First-principles data

We ran r²SCAN+rVV10 on a surface Rh atom (bonded to 9 Rh, and to Si of the adsorbate; 0.1 Å above the adsorbate-free surface's top heavy atom; one of 3 alike) beside the adsorbed product of the step SiMe3* → SiMe2* + Me* (earlier: SiMe3(NMe2) dissociates at its bond to NMe2) on clean Rh(111) surface (surface concentration Γ = 1.01 nm⁻²) (remark: the product may have lower forms) and found that its shortest Rh-Rh bond distance is 2.65 Å, its d_max(Rh–Rh) is 2.74 Å and its Rh(surface)-Si(adsorbate) bond distance is 2.32 Å.